Computed values

| crystal | symmetry | system | method | remark | effective mass of electrons [mₑ] |
|---|---|---|---|---|---|
| SrPbHfTiO6 | I-4 | - | LDA+U | doubtful | 0.81 |
| Al1 As4 Ga6 In1 P4 | #1 | - | r²SCAN | doubtful | 0.11 |
| Bi1 In1 S3 | #8 | - | PBE+D3(BJ) | - | 0.75 |
| Ge1 N4 Sn1 Zn2 | #7 | - | PBE+D3(BJ) | - | 0.11 |
| ordered In0.25Ga0.75Se | #6 | - | LDA | - | 0.07 |
| Cd3 Mg2 S1 Se5 Zn1 | #156 | - | PBE+D3(BJ) | - | 0.12 |
| In1 O7 Sc1 Si2 | #5 | - | LDA | - | 0.54 |
| Mo1 Se1 Te1 | #12 | - | PBE+D3(BJ) | - | 0.51 |
| Hf2 Pt1 S8 Zr1 | #2 | - | LDA | doubtful: the gap is so narrow that the bands may be inverted | 0.53 |
| In1 O3 Sc1 | #161 | - | PBEsol | - | 0.39 |
| Bi1 Sb3 Se2 Te4 | #6 | 2D sheet, 1L | PBE+D3(BJ) | - | 0.10 |
| Cl6 Cs1 Rb1 Sn1 | #216 | - | PBE | - | 0.63 |